Computed values

O-vacancy defect in low-density a-InGaZnO4 (5.53 g cm⁻³), 168-atom cell, configuration 1 by HISS (remark: a learned potential made the glass; not checked against measurements) → energy of the conduction band minimum relative to the (+2/0) transition level, between each charge state's most favourable site 0.20 eV